scission of the In-O bond of In(OH)2(H2O)-OZn(OH)(H2O)2 by H3PO4 in aqueous medium, with In(OH)2(H2O)-OZn(OH)(H2O)2 a cluster model of an oxide of In, Ga, Zn or Sn such as IGZO or ITO, with 3 extra explicit water molecules and 1 M etchant, route where the new group first attaches to the metal / LC-ωPBE-D3(BJ)/SMD//B3LYP-D4 (remark: this method missed its lab check; includes the metal's uptake of water; the metal may hold too few waters; forms with a further bridge, which can be much lower, were left out) / free energy of the pre-reaction complex with respect to the isolated reactants at 25 °C -64.4 kJ/mol / relative Gibbs energy of TS1 (In-O formation, 25 °C, separated reactants taken as zero) -44.9 kJ/mol / free energy at 25 °C of the intermediate with the bond unbroken and a new non-aqua ligand on the metal centre, relative to the isolated reactants -82.1 kJ/mol / Gibbs free energy of TS2 (In–O bond cleavage with H transfer) relative to the separated reactants at 25 °C -50.5 kJ/mol / Gibbs energy ΔG of the post-reactive complex relative to the reactants at infinite separation (25 °C) -64.9 kJ/mol
amorphous ternary oxide containing indium and zinc in a mole ratio of 1 to 3, O atom (bonded to 4 Zn; 3.87 Å from the defect) at interstitial H (charge +1; as a hydroxyl; nearest metals Zn at 2.4 Å, Zn at 2.4 Å, Zn at 2.6 Å, In at 2.6 Å and In at 2.9 Å) / r2SCAN meta-GGA (remark: not checked against measurements; a learned potential made the glass; without the cell's charged background, about 0.2 eV higher per unit of positive charge; with the core hole its sign may differ) / O 1s BE shift (initial state only) vs. mean O BE of the defect-free film 0.13 eV / O 1s binding energy shift in the initial-state approximation, relative to the same atom without the defect 0.00 eV
anatase titania [I4_1/amd, No. 141], Co substituting for Ti, spin magnetic moments of 3 and 2 μB in charge states +2 and +1, respectively, metastable in charge state +2 / HISS (remark: the same atoms are lower as another defect) / mass-weighted lattice relaxation ΔQ between the +2 and +1 charge states 2.41 amu^½ Å / maximum atomic displacement between charge states +2 and +1 0.20 Å
α-quartz SiO2(0001) with a geminal silanol surface concentration of 9.7 × 10¹⁴ cm⁻², S atom (bonded to O of the surface; accepting an H bond from O) of adsorbed atomic S, adsorbed at a surface density of 0.70 × 10¹⁴ per cm² / r2SCAN ΔSCF on r2SCAN+rVV10 geometries (remark: not checked against measurements; at best metastable, as a reacted form is lower) / S 2p3/2 binding energy shift relative to S bonded to 2 H in gas-phase H2S -2.16 eV / S 2p3/2 binding-energy shift excluding final-state relaxation, relative to S coordinated to 2 H in gaseous H2S -0.49 eV / electronic relaxation part of the sulfur 2p3/2 XPS shift, referenced to S attached to 2 H in H2S vapour -1.67 eV
Ge (germanium) [Fd-3m, No. 227], Co interstitial at the perfect screw (0°) dislocation, Burgers vector 1/2⟨110⟩, line along ⟨110⟩, core structure: glide set, reconstructed with a double period, one defect per 16.1 Å of line / r2SCAN meta-GGA (remark: this method missed its lab check in Si; the clean dislocation would itself be charged) / defect–dislocation binding energy (>0 attractive), Fermi level 48% up the band gap, core charge 0, bulk charge +1 0.84 eV
amorphous InGaZnO_x (In/Ga/Zn molar ratio 2/3/1), O atom (neighbours Ga at 1.80 Å (which has 4 O), Ga at 1.95 Å (5 O), In at 2.14 Å (5 O); 2.65 Å from the defect) at interstitial H (charge -1; as H on metal; nearest metals In at 1.9 Å, In at 1.9 Å, In at 2.8 Å, Ga at 3.0 Å and Ga at 3.1 Å) / r2SCAN meta-GGA (remark: such values missed their lab check; a learned potential made the glass; usually not the lowest form at this charge; includes a lasting rearrangement of the glass) / ¹⁷O quadrupolar coupling constant C_Q 4.02 MHz / asymmetry parameter of the nuclear quadrupole interaction 0.67
a 2-atom Sb cluster on bare TiC(100), lowest flat-lying form / r2SCAN+rVV10 / closest Sb···Sb contact within the cluster 2.87 Å / d_min to surface C 2.14 Å / Bader charge transfer from the cluster to the support (positive when the cluster loses electrons) 0.30 e / Σm_Hirshfeld over the cluster atoms (spin only) 0.0 μ_B / adhesion energy relative to the free cluster frozen in its supported geometry (positive = bound) 4.32 eV
reaction GeH2(GeH3)-GeH3 + HF2⁻ (Ge-Ge cleavage, aqueous, Ge cluster model), no further explicit solvent waters, etchant at 1 M, direct pathway, no adduct / PBE0-D3(BJ)/SMD//B3LYP-D4 (remark: this method missed its lab check; with so few waters the separated reactants lie too high, so the etchant seems too reactive) / free energy of the pre-reaction complex with respect to the isolated reactants at 25 °C 25.9 kJ/mol / Gibbs free energy of the first transition state (Ge-F bond formation and Ge-Ge bond cleavage) relative to the separated reactants at 25 °C 135.7 kJ/mol / G_rel of the intermediate after bond scission and attachment of a new group to the center (25 °C, reference: separated reactants) 128.8 kJ/mol / ΔG(separated reactants → TS2) at 25 °C (H transfer) 132.7 kJ/mol / Gibbs energy ΔG of the post-reactive complex relative to the reactants at infinite separation (25 °C) 53.4 kJ/mol
ZrCl4 adsorbed at a fluorinated α-Al2O3(1-102) surface carrying 8.2 singly coordinated and 8.2 bridging F atoms per nm², molecularly adsorbed at 0.82 per nm² / r2SCAN+rVV10 (remark: partly dissociated, with a bond stretched by over 18%; the surface is metastable, as it has a lower form; a bond of the surface opens) / q_ads (Bader, net) 0.06 e / vacuum level shift upon adsorption -1.11 eV
zincblende aluminium arsenide, complex formed by an Al vacancy and interstitial H, minimum-energy configuration at every charge state / DD-r2SCAN (remark: not checked against measurements) / P_min (q = -1, E_F at VBM), lowest principal value of the elastic dipole tensor P_ij (P > 0 for expansion) -4.1 eV / elastic dipole P_mid (intermediate eigenvalue, positive for outward expansion of the crystal), charge -1, E_F = VBM -0.7 eV / highest principal component of the elastic dipole tensor, P_max (charge state -1, Fermi level at the valence band maximum, positive for expansion of the host) 1.0 eV
amorphous ternary oxide containing gallium and zinc in a mole ratio of 2 to 1, Ga atom (bonded to 4 O; 3.77 Å from the defect) at an O vacancy (charge +2; the missing O was bonded to 3 Ga; nearest metals Ga at 1.9 Å, Ga at 1.9 Å, Ga at 2.1 Å, Ga at 3.2 Å and Zn at 3.5 Å) / HSE06 on r2SCAN geometries (remark: such values missed their lab check; a learned potential made the glass; includes a lasting rearrangement of the glass) / ⁷¹Ga quadrupolar coupling constant C_Q -11.1 MHz
TiSi2 (titanium disilicide) [Cmcm, No. 63], Ru substituting for Si, most stable of the symmetry-inequivalent sites / r2SCAN meta-GGA (remark: not checked against measurements) / heat of solution of ruthenium (references: bulk Ru and bulk Si) -0.02 eV
CF4 adsorbed on bare bixbyite Y2O3(111), coverage 0.52 per nm², intact / ωB97M-V//r2SCAN+rVV10 (remark: not checked against measurements) / electronic adsorption energy ΔE_ads, exothermic negative -0.40 eV
C interstitial near the amorphous HfO2/amorphous InGaZn4O7 interface, 4.3 Å into the amorphous HfO2 from interface 1, bonded to 3 O at charge +4, bonded to 1 Hf + 2 O at charge +2 / TASK (remark: one site in one model; shallow levels aren't counted; includes a wider rearrangement of the stack) / most stable charge state over the full E_F range of the a-InGaZn4O7 bandgap 4 e
Sb on Ta's site in amorphous Ru50Ta50, mean over sites / PBEsol on r2SCAN geometries (remark: not checked against measurements; a learned potential made the glass; only 2 sites gave a value; sites were chosen for an easy hop of the host's atom) / vacancy-mediated migration barrier into an adjacent Ta vacancy 0.27 eV
SiH4(ads) → SiH3(ads) + H(ads) on Ir(211) at a F precoverage of 14.6 nm⁻², in-plane cell area 1.09 nm² / harmonic transition-state theory on rev-vdW-DF2 (remark: this method missed its lab check on clean surfaces' barriers; the layer rearranges into a lower form than its reference; it may split as it lands; the layer has a lower arrangement that the search missed; counts from the reactant's rearranged layer; the top may be too high, as its layer is in a higher form than the reactant's; the barrier may be too low, as DFT didn't follow the whole path) / 200 °C forward rate constant, log10(k/s⁻¹) 2.8 / 300 °C forward rate constant, log10(k/s⁻¹) 4.5 / 400 °C forward rate constant, log10(k/s⁻¹) 5.7
pre-reaction complex of the gas-phase protolysis Sn(OH)2Cl2 + H2O → Sn(OH)3Cl + HCl, calculated as a singlet / r2SCAN-D4//ωB97X-D3(BJ) (remark: not checked against measurements) / enthalpy minus the summed enthalpies of the isolated reactants, all at 298 K -57.8 kJ/mol
gas-phase reaction TiCl2F2 + HF → TiClF3 + HCl / r2SCAN-D4//ωB97X-D3(BJ) (remark: the same calculation in ωB97M-V missed its lab check on activation energies) / ΔH‡(298 K) relative to separated reactants on the singlet surface 6.3 kJ/mol
NH2O⁻-induced rupture of the Si–Si bond in the model silicon cluster SiH3-SiH3 in water, 3 extra explicit H2O, [etchant] = 1 M, associative pathway / r2SCAN-D4/SMD//B3LYP-D4 (remark: this method missed its lab check; no saddle was found, so a constrained structure stands in for it) / relative Gibbs energy of TS1 (Si-O formation, 25 °C, separated reactants taken as zero) 23.3 kJ/mol
pristine β-Ga2O3(010), reaction GaCl3(THF)* + 3 H* (on O) → Ga vacancy holding 3 H + GaCl3(THF)(g) at a top Ga atom (originally bonded to 3 O), surface area of 1.37 nm² per cell / HSE06-D3(BJ)//r2SCAN+rVV10 (remark: not checked against measurements; a state may be metastable; the surface is metastable, as it has a lower form) / etch product desorption energy 3.09 eV
interstitial Mo in amorphous Al2SiO5, q = +3, E_F = E_g/2 above the VBM, average of the lowest-energy sites of all cells / r2SCAN+rVV10 on r2SCAN geometries (remark: not checked against measurements; a learned potential made the glass) / solution energy referenced to bulk Mo 3.34 eV / solution energy relative to an isolated Mo atom -2.65 eV
amorphous Ga-Zn oxide (Ga:Zn = 1:1), Zn atom (with a share of the trapped electrons; neighbours O at 1.92, 1.96 and 2.11 Å; nearest metal Ga at 2.42 Å; 2.41 Å from the defect) at interstitial H (charge -1; as a hydroxyl; nearest metals Zn at 2.4 Å, Zn at 2.5 Å, Ga at 2.6 Å, Ga at 2.7 Å and Zn at 2.7 Å) / LAK on r2SCAN geometries (remark: such values missed their lab check; a learned potential made the glass; metals trap two of the electrons; includes a lasting rearrangement of the glass) / ⁶⁷Zn quadrupolar coupling constant C_Q -22.8 MHz / asymmetry parameter of the nuclear quadrupole interaction 0.57
In_Hf near the a-HfO2/a-InGa3Zn2O8 interface, a-HfO2 side of interface 1, 1.8 Å in, bonded to 6 O, E_F = E_VBM of amorphous InGa3Zn2O8, against elemental tetragonal In and hcp Hf / HSE06 hybrid DFT (remark: one site in one model; a hybrid's energy for a metal is a doubtful reference; not checked against measurements) / defect formation energy in charge state +1 5.56 eV / defect formation energy in charge state 0 7.69 eV / defect formation energy in charge state -1 9.12 eV
ZnInGaO4 (IGZO) [R3m, No. 160], B substituting for In, ordered model, defect charge +3, 1 unpaired electron, B relaxed off-centre, carriers not scattering phonons, 1·10²⁰ defects/cm³, direction-averaged value / PBEsol (partly with r2SCAN force constants) + T-matrix and Boltzmann transport (remark: the same calculation in r2SCAN missed its lab check on dopants that give free carriers; the defect's scattering is probably a little low; leaves out scattering by the defect's spin or reorientation; the real, disordered material conducts heat much less well) / lattice thermal conductivity at 300 K with defect scattering from force-constant changes only 13.9 W/m-K
N_O near the a-HfO2/a-SiO2 interface, interface 1, depth 0.7 Å into a-HfO2, CN(Hf) = 1, CN(Si) = 1 / r2SCAN meta-GGA (remark: one site in one model; a metastable level in HSE06; the glass itself may hold the carrier; the same calculation in HSE06 missed its lab check) / (+1/0) charge transition level above the a-HfO2 VBM 0.71 eV / (0/-1) charge transition level above the a-HfO2 VBM 0.84 eV
an extra Ir atom in hydrogenated amorphous carbon (a-C:H) with 36% H, charge 0, mean over cells' lowest sites / r2SCAN meta-GGA (remark: this method missed its lab check; the glass is a bond-switching model; charge or spin leaves the guest in some cells) / shortest interatomic distance from Ir 1.79 Å
3C-SiC(001)-2×1 with H on all other surface sites, reaction SiCl4(g) → SiCl3* + Cl* (dissociative adsorption) at the two atoms of one dimer (bare Si and bare Si), A = 1.52 nm² per surface cell / HSE06-D3(BJ)//r2SCAN+rVV10 (remark: not checked against measurements) / adsorption energy before reaction (negative if bound) -0.65 eV / energy of the product relative to the separated reactants -3.32 eV
decomposition of SiH3N(CH3)2* to SiH2N(CH3)2* + H* over silicon-terminated Mo3Si(110) with preadsorbed oxygen (16.3 atoms/nm²), in-plane cell area 1.35 nm² / rev-vdW-DF2 (remark: the surface itself rearranges; counts from the reactant's rearranged layer; the top may be too high, as its layer is in a higher form than the reactant's; the search may have missed a lower arrangement of the layer; may include a further rebuilding of the surface) / transition-state Si–H bond length for the bond being broken 1.92 Å / ν‡ (magnitude of the imaginary frequency, fixed slab) 564 cm⁻¹ / q_ads(TS), net Bader charge -0.39 e / ΔZPE‡ (forward) -0.13 eV
amorphous ternary oxide containing indium and gallium in a mole ratio of 1 to 2, In atom (bonded to 5 O at 2.02 to 2.28 Å), quenched sample no. 6, free of defects / r2SCAN with semicore states (remark: such values missed their lab check, which had only other elements; a learned potential made the glass) / ¹¹⁵In NMR quadrupolar coupling parameter C_Q 371 MHz
C diffusion along the Σ13 (320)[001] symmetric tilt grain boundary in fcc Cu / DFT (PBEsol) (remark: the same calculation in r2SCAN missed its lab check) / activation energy Q for diffusion parallel to [001], incl. any defect formation 0.79 eV / activation energy Q for diffusion parallel to [2-30], incl. any defect formation 1.28 eV / activation energy difference relative to bulk diffusion, along the easiest direction -0.41 eV / segregation-corrected activation energy difference, Q_gb + E_seg − Q_bulk (easiest direction) -1.14 eV
wurtzite gallium(III) nitride [P6_3mc, No. 186], complex formed by Zn substituting for Ga and a Ga vacancy, spin magnetic moments of 0 and 1 μB in charge states 0 and -1, respectively, metastable in charge state -1 / HSE06 + one-dimensional multiphonon theory (remark: the same atoms are lower as another defect; other routes probably dominate; such values missed their lab check badly, and real capture can be far faster) / σ_p(T = 300 K) for direct multiphonon capture of a hole at a defect of charge -1 9.4e-19 cm² / σ_p(T = 150 K) for direct multiphonon capture of a hole at a defect of charge -1 5.2e-19 cm² / σ_p(T = 450 K) for direct multiphonon capture of a hole at a defect of charge -1 2.3e-18 cm² / nonradiative hole capture coefficient at 300 K, direct multiphonon emission, for a centre initially in charge state -1 9.4e-12 cm³/s / E_a(σ_p) near 300 K, q = -1 before capture 0.05 eV
GaN capped with SiO2 on its polar surfaces, Ga atom (bonded to 3 N at 1.93 to 1.99 Å and 1 O at 1.96 Å; bonded to the added O; 0.8 Å into the GaN from the interface at the Ga face (0001) of GaN) at a Ga dangling bond (backed by three N) with added O (charge -1; 0.2 Å into the GaN from the interface at the Ga face (0001) of GaN) in a stack / HSE06 ΔSCF (remark: atoms' shifts narrowly missed their lab check; one small model of the interface) / Ga 2p core-level shift (CLS) referenced to the same atom in the defect-free cell 0.13 eV